According to AM05, InAlS₃ (P6₃/mmc, no. 194) (remark: doubtful: it includes the strain energy of another functional's geometry) has an enthalpy of formation of -0.67 eV atom⁻¹.
According to r²SCAN, NaCrSe₂ (R3̄m, no. 166) (+3% equibiaxial strain in (0001), other strain components zero) has an average nearest-neighbor distance ⟨d_NN⟩ of 2.711 Å, a d_min(Se–first shell) of 2.607 Å and a longest Se bond length in the first coordination shell of 2.607 Å.